Simulation summary

We ran r²SCANh on Hg2SiSeS3 [P1] and found that its calculated band gap is 1.96 eV.
When PbSr2O4 [Cmce, No. 64] is calculated with PBEsol, the conduction-band effective mass is 0.53 m₀.
We ran PBEsol on InAu2PdSb2 [P-4m2, No. 115] and found that its lowest ω_opt(Γ) (< 0 if imaginary) is -49.73 1/cm.
When GeSbSe3 [R-3, No. 148] is calculated with r²SCAN+D3(BJ), the elastic tensor component C13 is 12.43 GPa, the elastic tensor component C33 is 29.51 GPa, the elastic tensor component C44 is 10.09 GPa and the Hill-averaged Poisson ratio is 0.271.